* 4H-SiC, Ru dopant on a Si site (RuSi), 4H polytype, charge -1, spin 1/2, on the hexagonal site of Si, about Cs symmetry, nucleus: Ru with 4 C at 2.00 to 2.07 Å, part of the defect and with the most spin: PBEsol on HSE06 geometries (remark: transition-metal guests' couplings missed their lab check; the orbital term is left out, and may be large) isotropic HFCC of ¹⁰¹Ru 7.38 MHz, dipolar hyperfine coupling T of ruthenium-101 (A∥ = a_iso + 2T) -24.6 MHz